Simulation summary

## triclinic CuAg3Si2Se6 [P1, triclinic], under 0.5 GPa pressure
PET-MAD-S 1.6 (machine-learned potential) results
average volume per atom: 23.3 Å3/atom